Crystal; System; Theory; Remark; Result
Si4O5N2 on Si(001); Si dangling bond (backed by three Si, a model of the Pb1 centre) with Sb in place of the Si near the interface, 1.1 Å into the Si from interface 2; HSE06 hybrid DFT; "one site in one model; not checked against measurements"; passivation reaction energy (negative if exothermic) exchanging atoms with rhombohedral Sb and Si (Fermi level at mid-gap of Si) -0.69 eV
Sb-substituted Si dangling bond back-bonded to two C and one N near the interface between nitrided SiO2 and 4H-SiC(11-20); 0.7 Å from interface 2, 4H-SiC side; r2SCAN meta-GGA; "one site in one model; not checked against measurements"; passivation reaction energy (negative if exothermic) exchanging atoms with rhombohedral Sb and Si (Fermi level at mid-gap of 4H-SiC) 0.37 eV
Sb atom on the Si site of a Si dangling bond backed by three N, near the interface of Si3N4 on the polar faces of Al0.25Ga0.75N; interface 2 between Al0.25Ga0.75N (N face, (000-1)) and amorphous Si3N4, 5.1 Å into the Si3N4; r2SCAN meta-GGA; "one site in one model; its depth differs with its charge; not checked against measurements"; passivation reaction energy (negative if exothermic) exchanging atoms with rhombohedral Sb and Si (Fermi level at mid-gap of Al0.25Ga0.75N) 1.40 eV